[GGA-PBEsol] Ca4Sr2Te3Se3 (C2/m, #12): heat of formation = -1.8 eV/atom
[PET-OMat-S (machine-learned potential)] PdRb2OSe (Imm2, #44), shear strain of +1.8% between the [010] and [001] directions: strain energy per atom = 0.136 meV atom⁻¹, shear stress = 0.097 GPa